We ran DFT-r2SCAN on the (110) surface of Al2IrO6 (P42/mnm) (ending in O (out of 3 O) over 2 O (out of 3 O) and Al4Ir2O6) and found that its shift of the outer O atoms toward the vacuum, relative to the slab midplane is 0.00 angstrom.

When Mo₉Se₁₁ (0001) (P6₃/m) (Se termination above 3 Mo, 3 Se and Mo₃Se₃) is calculated with DFT-r2SCAN, the shift of the outer Se atoms toward the vacuum, relative to the slab midplane is -0.06 angstrom.